Simulation summary

Zn3MgO4 (P3m1), (11-20) in-plane biaxial strain of -3.6%, no out-of-plane cell relaxation; DFT-PBEsol; CBM effective mass 0.22 m₀
BiMg2Sb3O12 (Cmm2); SCAN; cell volume per atom 11.5 Å³/atom
CdPt3O6 (Cmmm); DFT (LDA); theoretical minimum direct band gap 0.217 eV
Ge3Sn (P2/m); DFT-PBEsol (remark: doubtful: it includes the strain energy of another functional's geometry); formation energy per atom 0.07 eV per atom
RbTlH2 (P4/mmm); DFT-r2SCAN; formation energy per atom 0.17 eV per atom
TiZr3O8 (I-42m); DFT-PBE; lattice parameter a 5.070 Å; c-axis length 10.56 Å; calculated density 5.499 g/cm³; mean nearest-neighbour distance 1.988 Å; minimum distance from O to its nearest neighbors 1.859 Å; maximum first-shell O–neighbour separation r_max 2.234 Å
Al2Ga3As5 (R3m); PET-OMat-S (machine-learned potential); cell volume per atom 23.7 Å³/atom
TaNb3CN3 (R3m); DFT (LDA) (remark: doubtful: it includes the strain energy of another functional's geometry); formation energy per atom -1.21 eV per atom
Zn2HgO3 (R3), (0001) in-plane biaxial strain of +3.6%, no out-of-plane cell relaxation; vdW-DF-C09; total energy per atom referenced to zero strain 22.90 meV per atom; ⟨σ_∥⟩ (tension positive) 7.263 GPa
HfPbN2 (P4/nmm), in the unit cell of PbTiN2; DFT-r2SCAN; theoretical band gap 1.02 eV
Al5Ir (R-3c), (0001)-plane biaxial strain: -0.8%; DFT-PBE; density of states within about 0.4 eV of the Fermi energy 0.396 states/eV per atom
TiSiC2 (P63mc), +3% biaxial strain in the (0001) plane; RPBE; theoretical minimum direct band gap 1.110 eV